{"compound": "SnSi2", "space_group": "Fm-3m", "method": "GFN1-xTB (tight binding)", "volume [Å³/atom]": 22}